[r2SCAN+rVV10//rev-vdW-DF2] RhCl(CO) adsorbed on the Rh(111) surface (remark: the same calculation in rev-vdW-DF2 missed its lab check; the slab's lower magnetic state isn't used): formation energy with Rh(s), CH4(g), H2O(g), HCl(g) and H2(g) as reference species = 0.37 eV
[optB88-vdW//rev-vdW-DF2] CH3N(CH3)CH2C(CH3)(O)O adsorbed on Cu(111) (remark: the same calculation in rev-vdW-DF2 missed its lab check): reaction energy of formation from gaseous CH4, NH3, H2O and H2 = 4.52 eV
[r2SCAN+rVV10//rev-vdW-DF2] F-precovered Ru(0001) (7.9 F per nm²) with adsorbed CH, cell cross-section 1.02 nm^2 (remark: the same calculation in rev-vdW-DF2 missed its lab check on clean surfaces): reaction energy of formation from gaseous CH4 and gaseous H2 = 0.54 eV, shift in adsorption energy vs. the clean surface (positive if weaker) = 0.10 eV
[r2SCAN+rVV10//rev-vdW-DF2] CH3C(C)CH adsorbed on Mo(110) (remark: the same calculation in rev-vdW-DF2 missed its lab check): reaction energy of formation from gaseous CH4 and gaseous H2 = 2.79 eV
[RPBE//rev-vdW-DF2] Co(CH2CHCH) adsorbed on Co/Si-terminated CoSi(100) precovered with 15.4 Si per nm², 1.17 nm² cell (remark: the same calculation in rev-vdW-DF2 missed its lab check on clean surfaces; the surface itself rearranges): E_form (ref. Co(s), CH4(g), H2(g)) = 2.85 eV, shift in adsorption energy vs. the clean surface (positive if weaker) = -1.18 eV
[HSE06] H interstitial near the interfaces of a HfO2/SiO2/Si(110) gate stack, 5.2 Å into the amorphous HfO2 from interface 3, the second interface of SiO2 with HfO2, bonded to 1 O at charge +1, bonded to 2 Hf at charge -1, Fermi level at the VBM of Si, against H2 molecules (remark: one site in one model; not checked against measurements): ΔEf, charge state +1 = -0.40 eV
[RPBE//rev-vdW-DF2] SiH3SiHSiH3 adsorbed on C49 TiSi2(021) with Si termination (a < c < b setting) (remark: the same calculation in rev-vdW-DF2 missed its lab check): reaction energy of formation from gaseous SiH4 and gaseous H2 = -0.14 eV
[rev-vdW-DF2] SiC(CH3)(NCH3)2 adsorbed on Ir(111) (remark: this method missed its lab check): reaction energy of formation from gaseous CH4, NH3, SiH4 and H2 = 3.82 eV
[DD-PBE0] Cl on O's site in amorphous In-Ga-Zn oxide (In:Ga:Zn = 10:1:1), mean over sites, Fermi level at the conduction band minimum, against ½Cl2 and ½O2 (remark: a learned potential made the glass; not checked against measurements; the sites that gave a value needn't be typical; some sites trap no further electrons; some of its traps are shallow in r2SCAN, and may ionise in a larger cell): ΔEf (charge -1) = 2.68 eV
[HSE06 (relaxed in HSE06)] F-for-O substitution in amorphous In-Ga oxide with 1 In to every 5 Ga, O site with initial bond lengths O–Ga 1.91, 2.06, 2.07 Å and O–In 2.33 Å, Fermi level at the CBM, chemical potentials from ½F2 and ½O2 (remark: a learned potential made the glass; not checked against measurements; one site in one model): ΔEf (charge +1) = -0.59 eV, ΔEf (charge -1) = 0.66 eV
[RPBE//rev-vdW-DF2] Al(C2H5)I(ads) on Al3Ta(110) with Al termination (remark: the same calculation in rev-vdW-DF2 missed its lab check): E_f (vs. Al(s), CH4(g), HI(g), H2(g)) = 0.14 eV
[RPBE//rev-vdW-DF2] CH2 adsorbed on Al-terminated θ-CuAl2(001) precovered with 8.2 CH3 per nm², 1.46 nm² cell (remark: the same calculation in rev-vdW-DF2 missed its lab check on clean surfaces; the surface itself rearranges; the layer rearranges into a higher form than its reference, and a lower one may exist): reaction energy of formation from gaseous CH4 and gaseous H2 = 2.18 eV, shift in adsorption energy vs. the clean surface (positive if weaker) = 1.62 eV
[RPBE//rev-vdW-DF2] CH3C(CH3)OH adsorbed on the W(110) surface (remark: the same calculation in rev-vdW-DF2 missed its lab check): formation energy E_f with respect to gaseous CH4, H2O and H2 = 3.05 eV
[HSE06] F on O's site in amorphous In-Ga-Zn oxide (In:Ga:Zn = 3:1:2), mean over 3 sites with 2 In + 1 Zn around the defect's anion, Fermi level at the conduction band minimum, against ½F2 and ½O2 (remark: a learned potential made the glass; not checked against measurements; some sites trap no further electrons): ΔEf (charge +1) = -1.00 eV
[RPBE//rev-vdW-DF2] star-C4 adsorbed on Al/Co-terminated CoAl(110), star-C4: three bare carbon atoms around a fourth (remark: the same calculation in rev-vdW-DF2 missed its lab check; the program warned about an electronic state): reaction energy of formation from gaseous CH4 and gaseous H2 = 9.04 eV
[r2SCAN+rVV10//rev-vdW-DF2] SiH/t-WSi2(112) (Si-terminated) (remark: the same calculation in rev-vdW-DF2 missed its lab check): reaction energy of formation from gaseous SiH4 and gaseous H2 = -0.36 eV